CoFePt2 (space group P4/mmm) by PBEsol => lowest optical phonon at the zone centre (negative if imaginary) 96.65 cm⁻¹
cubic diamond (carbon), +3% biaxial (110) strain at constant perpendicular cell length by AIREBO (force field) => lowest optical phonon at the zone centre (negative if imaginary) 1433 cm⁻¹
ordered Si0.5Ge0.5 (space group Ama2), +1.6% strain along [100], no Poisson relaxation by GFN1-xTB (tight binding) => lowest optical phonon at the zone centre (negative if imaginary) 61.23 cm⁻¹
Ge3C (space group P63mc) by PET-OMat-S (machine-learned potential) => lowest optical phonon at the zone centre (negative if imaginary) 55.51 cm⁻¹
Fe5Pd4Pt (space group P4/mmm) by EAM (force field) => lowest optical phonon at the zone centre (negative if imaginary) 46.20 cm⁻¹
AlBN2 (space group P3m1) by PET-OMAD-S (machine-learned potential) => lowest optical phonon at the zone centre (negative if imaginary) 295.9 cm⁻¹
ordered InSe0.5S0.5 (space group P-3m1) by PBE+D3(BJ) => lowest optical phonon at the zone centre (negative if imaginary) 20.65 cm⁻¹
antiperovskite CCdNi3 by LDA => lowest optical phonon at the zone centre (negative if imaginary) 128.2 cm⁻¹
ClNNb (space group Pmn2_1) by SevenNet-0 (machine-learned potential) => lowest optical phonon at the zone centre (negative if imaginary) 39.64 cm⁻¹
CsCdBr3 (space group P63/mmc), +1.8% shear strain between [11-20] and [1-100] by PBEsol => lowest optical phonon at the zone centre (negative if imaginary) 20.94 cm⁻¹, mean electronic relative permittivity 3.569, long-wavelength refractive index (mean over directions) 1.889 [experiment: unstrained CsCdBr3 (hexagonal, P63/mmc): refractive index 1.76 (at 1000 nm)]
Ru2GeSi (space group P21) by PET-OMat-S (machine-learned potential) => lowest optical phonon at the zone centre (negative if imaginary) 122.8 cm⁻¹
boron phosphide (BP), atomically thin sheet by PBE => lowest optical phonon at the zone centre (negative if imaginary) 298.8 cm⁻¹